First-principles data

HSE06 hybrid DFT predicts that VMoP<sub>2</sub> (#44) has a computed band gap E<sub>g</sub> of 0.0 eV.